1. Ti3TaS8 in R-3m: r2SCAN+rVV10 ε$_{2}$^inter(0.5 eV) 0.90, ε$_{2}$^inter(0.75 eV) 2.7, ε$_{2}$^inter(1 eV) 7.4, ε$_{2}$^inter(1.25 eV) 7.0, ε$_{2}$^inter(1.5 eV) 8.2, ε$_{2}$^inter(2 eV) 16
2. tetragonal LaRu$_{2}$Si$_{2}$N in I4/mmm: r2SCAN ε$_{2}$^inter(0.5 eV) 26, ε$_{2}$^inter(0.75 eV) 41, ε$_{2}$^inter(1 eV) 22, ε$_{2}$^inter(1.25 eV) 21, ε$_{2}$^inter(1.5 eV) 14, ε$_{2}$^inter(2 eV) 12
3. cubic Pd$_{2}$AuSb (palladium gold antimonide) in Fm$\bar{3}$m: r2SCAN ε$_{2}$^inter(3 eV) 10, ε$_{2}$^inter(5 eV) 8.1
4. CaMgPd4Sn2 in R-3m: r2SCAN ε$_{2}$^inter(3 eV) 7.1, ε$_{2}$^inter(5 eV) 5.9